At the r2SCAN+rVV10 level, the reaction AsH2C(CH3)3(g) → AsHC(CH3)3* + H* (dissociative adsorption; AsHC(CH3)3 goes to the Ge atom and H to the Sn atom) at the two atoms of one dimer (bare Ge and bare Sn) on otherwise H-covered Ge(001) with a (2×1) reconstruction (2.56 nm² supercell) shows a d_As-Ge (new bond, final state) of 2.44 Å and a d_H-Sn (new bond, final state) of 1.72 Å.